We ran ωB97X-D3(BJ) on gaseous MoCp2Cl2 (name: dichlorobis(cyclopentadienyl)molybdenum) and found that its Cg–Mo–Cg angle (Cg = Cp ring centroid) is 139 °.